TASK predicts that an O vacancy with added 2 H near the interface of amorphous Al2O3 on amorphous InGa3Zn2O8 (0.8 Å into the amorphous InGa3Zn2O8 from interface 2) (remark: one site in one model; shallow levels aren't counted; the passivant doesn't stay bonded at the defect) has a stable charge state at the VBM of amorphous InGa3Zn2O8 of 4 e and a charge state of lowest formation energy at the conduction band minimum of amorphous InGa3Zn2O8 of 2 e.
DFT (r2SCAN) predicts that defect complex of N_O and H near the interface of amorphous HfO2 on amorphous InGa3Zn2O8 (at a depth of 6.4 Å in amorphous InGa3Zn2O8 from interface 1) (remark: one site in one model; shallow levels aren't counted; the passivant doesn't stay bonded at the defect; includes a wider rearrangement of the stack; its depth differs with its charge) has a stable charge state at the VBM of amorphous InGa3Zn2O8 of 2 e and a charge state of lowest formation energy at the conduction band minimum of amorphous InGa3Zn2O8 of 0.00 e.